polar orthorhombic (Pca21) Hf0.5Zr0.5O2 with Sr on 6.25% of the cation sites and W on 6.25% of the cation sites, stress-free, one quasi-random Hf14Zr14Sr2W2O64 cell, uniform polarization reversal with oxygen crossing the cation planes, through Pbcm
functional: r²SCAN+rVV10
mean distance moved by the anions relative to the cations: 0.717 Å
Z* of an anion averaged over its travel: -2.02 e

reaction Ti(CH3CH(CH3)O)4* → TiO(CH3CH(CH3)O)3* + CH3CHCH3* on N/Ti-terminated TiN(100)
functional: harmonic transition-state theory on rev-vdW-DF2
remark: this method missed its lab check on barriers
log10 of the forward rate coefficient in s⁻¹ at 200 °C: 2.6
log10 of the forward rate coefficient in s⁻¹ at 300 °C: 4.6
log10 of the forward rate coefficient in s⁻¹ at 400 °C: 6.0
log10 of the reverse rate coefficient in s⁻¹ per surface site at 300 °C, for unit coverages of the reacting species: 0.3
log10 of the reaction probability per gas-surface collision at 300 °C: 0.0

GaSb(110) at zero adsorbate coverage, etch step (*Sb)2(*SbBr)GaBr → the surface without it + GaBr(g) (GaBr leaving; once the site has reacted with 1 Br2), in-plane supercell area: 1.58 nm2
functional: RPBE//r²SCAN+rVV10
remark: not checked against measurements; it's only for a move to another site; the saddle may be that of another motion
barrier height: 1.33 eV
backward barrier from the adsorbed product state: 0.89 eV
maximum energy climb along the path through desorption, from any state to a later one: 1.33 eV

cyclo[CH(SiI2)CHCHCHCH] adsorbed on Sc/Si-terminated ScSi(010) (axes c < a < b)
functional: rev-vdW-DF2
remark: some starts fell apart, so it may be short-lived
minimum bond length from adsorbed-species iodine to surface scandium: 2.96 Å
minimum bond length from adsorbed-species carbon to surface scandium: 2.43 Å
minimum bond length from adsorbed-species hydrogen to surface scandium: 2.26 Å
maximum I-Si bond length within the adsorbate: 2.77 Å
r(Si–C) within the adsorbate: 1.96 Å
r(C–H) within the adsorbate: 1.17 Å

the reaction CCHCHCHC* → CHCHCHC* + C* on Rh(100)
functional: rev-vdW-DF2
TS bond distance of the cleaving C–C bond: 2.04 Å
ν‡ (magnitude of the imaginary frequency, fixed slab): 433 cm^-1
Bader charge on the adsorbate in the transition state (net): -0.85 e
zero-point energy correction to the forward activation energy: -0.07 eV

amorphous indium-zinc oxide (1:2 In:Zn), Zn atom (bonded to 5 O; 3.03 Å from the defect) at an O vacancy holding two H (charge +2; as one H on metal and a hydroxyl; the missing O was bonded to 1 In and 3 Zn; nearest metals Zn at 1.9 Å, Zn at 2.0 Å, In at 2.2 Å, Zn at 2.2 Å and Zn at 2.8 Å)
functional: r²SCAN
remark: not checked against measurements; a learned potential made the glass; without the cell's charged background, about 0.2 eV higher per unit of positive charge; with the core hole its sign may differ
Zn 1s binding energy shift in the initial-state approximation, relative to the Zn mean in the pristine film: 0.01 eV
initial-state zinc 1s core-electron binding energy minus that of the same atom without the defect: -0.02 eV

tungsten disilicide (WSi2) in I4/mmm, rhodium diffusion via vacancies, substitutional on the W site, paired with V_W
functional: optB86b-vdW on r²SCAN geometries
remark: not checked against measurements; may not be converged with the cell's size
solute–vacancy binding enthalpy at 0 K (positive when the pair is bound): 0.25 eV

beta-Ga2O3 (C2/m) containing 3.2×10²¹ vanadium atoms per cubic centimeter in place of 8.33% of its gallium atoms, periodic supercell, dopant charge state q = 0, site next to 6 O, undoped r2SCAN cell parameters, SOC not included
functional: r²SCAN
remark: not checked against measurements
mean energy of the lowest V d majority-channel level in the conduction band above the VB edge: 3.47 eV
bottom of the lowest V d level in the majority-spin channel of the conduction band, relative to the valence band maximum: 3.41 eV
top of the lowest V d level for majority spin inside the conduction band, VBM-referenced: 3.54 eV
occupancy f of the lowest V-d level in the CB (majority spin): 0.0 %
vanadium share of the lowest majority-spin V d band in the conduction band: 86 %